Calculated properties

We ran PBEsol on Rb2LuGaBrCl5 (P1) and found that its compression modulus is 19 GPa.
When NiSrSi (P4/nmm, No. 129) ((001) in-plane biaxial strain of +0.5%) is calculated with r2SCAN (remark: without LO-TO splitting), the top zone-centre optical mode is 355 cm^-1.
When Sr2HfS4 (Pbam) is calculated with r2SCAN, the volume per atom is 25.0 Å³ per atom.
When Ir₉FeCr₂ (P3̄m1, No. 164) is calculated with BLYP (remark: doubtful: it includes the strain energy of another functional's geometry), the ΔE_f is -0.11 eV per atom.